CoNiSi4 (P4/mmm); DFT (PBE) (remark: doubtful: it includes the strain energy of another functional's geometry); ΔH_f: -0.39 eV per atom
monoclinic Sr2HfZrO6 (strontium hafnium zirconium oxide) (C2/m), neutral interstitial Li atom (Li_i), 30-atom supercell; DFT (PBEsol); largest displacement magnitude among host-lattice atoms: 0.391 Å
(001)-oriented diamond cubic Si surface (Fd-3m), film thickness: 10.9 Å, termination: H; WC; calculated bandgap energy: 1.12 eV; vs expt.: bulk Si (diamond structure, Fd-3m): band gap = 1.12 eV
(010)-oriented orthorhombic SnGeN2 surface (Ima2), 11.7 Å thick film; DFT (PBE); mean nearest-neighbour distance: 1.941 Å; separation of the film's two opposite outermost atomic planes: 9.852 Å; minimum interatomic distance: 1.747 Å